First-principles data

* MnN₃Sr [#63]: DFT (r2SCAN) mean Bader basin volume (Sr) 17.5 Å³, mean Bader basin volume (Mn) 9.6 Å³, mean Bader basin volume (N) 13.7 Å³
* SrC2 [Immm]: DFT (r2SCAN) mean Bader basin volume (Sr) 18.8 Å³, mean Bader basin volume (C) 20.0 Å³
* LaPtSi [I41md]: DFT (r2SCAN) mean Bader basin volume (La) 21.3 Å³, mean Bader basin volume (Pt) 27.1 Å³, mean Bader basin volume (Si) 18.4 Å³
* H₅In₂Re [#107]: r2SCAN+rVV10 mean Bader basin volume (Re) 17.2 Å³, mean Bader basin volume (In) 25.2 Å³, mean Bader basin volume (H) 7.9 Å³
* AlBa₂S₅Zr [#36]: r2SCAN+rVV10 mean Bader basin volume (Ba) 25.4 Å³, mean Bader basin volume (Al) 5.4 Å³, mean Bader basin volume (Zr) 14.1 Å³, mean Bader basin volume (S) 30.5 Å³
* Cl₃MgRb [#194]: r2SCAN+rVV10 mean Bader basin volume (Rb) 27.7 Å³, mean Bader basin volume (Mg) 5.3 Å³, mean Bader basin volume (Cl) 31.1 Å³
* Na₅PuS₅ [#12]: DFT (r2SCAN) mean Bader basin volume (Na) 9.8 Å³, mean Bader basin volume (Pu) 18.1 Å³, mean Bader basin volume (S) 36.9 Å³
* Ba₃Rh₇Si₂ [#166]: DFT (r2SCAN) mean Bader basin volume (Ba) 22.6 Å³, mean Bader basin volume (Rh) 20.1 Å³, mean Bader basin volume (Si) 10.2 Å³
* Zr6Ni7Al16 [Fm-3m]: DFT (r2SCAN) mean Bader basin volume (Zr) 16.1 Å³, mean Bader basin volume (Ni) 24.0 Å³, mean Bader basin volume (Al) 10.6 Å³
* Cu₃RhSr [#63]: DFT (r2SCAN) mean Bader basin volume (Sr) 17.7 Å³, mean Bader basin volume (Rh) 19.3 Å³, mean Bader basin volume (Cu) 16.0 Å³
* As₃Ir₄La₂Zn [#115]: DFT (r2SCAN) mean Bader basin volume (La) 20.0 Å³, mean Bader basin volume (Ir) 20.9 Å³, mean Bader basin volume (Zn) 12.2 Å³, mean Bader basin volume (As) 16.3 Å³
* BaGeRhSn [#129]: DFT (r2SCAN) mean Bader basin volume (Ba) 29.2 Å³, mean Bader basin volume (Rh) 19.9 Å³, mean Bader basin volume (Sn) 35.9 Å³, mean Bader basin volume (Ge) 23.5 Å³
* CuFeGe₂Mn [#51]: DFT (r2SCAN) mean Bader basin volume (Mn) 11.1 Å³, mean Bader basin volume (Fe) 11.2 Å³, mean Bader basin volume (Cu) 12.5 Å³, mean Bader basin volume (Ge) 17.3 Å³
* CaIrSi [#129]: DFT (r2SCAN) mean Bader basin volume (Ca) 14.9 Å³, mean Bader basin volume (Ir) 22.3 Å³, mean Bader basin volume (Si) 21.8 Å³
* ScNbMn4 [R3m]: DFT (r2SCAN) mean Bader basin volume (Sc) 11.1 Å³, mean Bader basin volume (Nb) 19.2 Å³, mean Bader basin volume (Mn) 15.9 Å³
* Ba₂O₆Rb₃U [#12]: r2SCAN+U mean Bader basin volume (Rb) 26.2 Å³, mean Bader basin volume (Ba) 25.0 Å³, mean Bader basin volume (U) 15.9 Å³, mean Bader basin volume (O) 16.8 Å³